Simulation summary

rev-vdW-DF2 run on OH-terminated amorphous SiO₂ (4.1 OH nm⁻²), band of the torsion of OH bonded to Si (one mode per cell) at the reacting site before the step O-H* + O-Hf(NEtMe)3* → (O)2Hf(NEtMe)2* + HNEtMe (earlier: Hf(NEtMe)4 binds at O-H and loses NEtMe as HNEtMe), cell area 1.5 nm² (remark: such values missed their lab check in r2SCAN+rVV10; one small patch, and a learned potential made the glass) finished: harmonic frequency ω = 826 cm^-1
GGA-PBEsol run on clean Si(001)-2×1, band of the Si-C stretch of CH3 bonded to Si (mixed with the wag of SiH2 bonded to C and Ge; one mode per cell) at the reacting site after the step SiH3CH3(g) → SiH2CH3* + H* (at neighbouring atoms of two dimers in one row (bare Ge and bare Ge)), 2.4 nm² cell (remark: the product may have lower forms) finished: harmonic frequency ω = 693 cm^-1